1. LiGaAl2As2Se2 (P-4m2), carriers: holes: PBEsol, with HSE06's band energies acoustic-phonon share of the inverse hole mobility 1/μ_h (nearest 5%) 5 %, density of states effective mass m*_d of holes from HSE06 bands 0.66 m_0